Simulation summary

According to RPBE on r2SCAN+rVV10 geometries, one rhenium atom on an unsupported hexagonal BN monolayer with a 21.8° tilt boundary of five- and seven-membered rings, with B-B bonds (remark: the same calculation in r2SCAN+rVV10 missed its lab check) has an energy at the global minimum site vs. adatom on the pristine sheet of -1.11 eV and an ETS for penetration vs. adatom on the pristine sheet of 0.75 eV. According to HSE06+rVV10 on r2SCAN+rVV10 geometries, one Re atom on free-standing graphene with a six-atom hole (one ring) whose 6 rim atoms are replaced by O (remark: the same calculation in r2SCAN+rVV10 missed its lab check) has an ETS for penetration vs. adatom on the pristine sheet of 0.32 eV.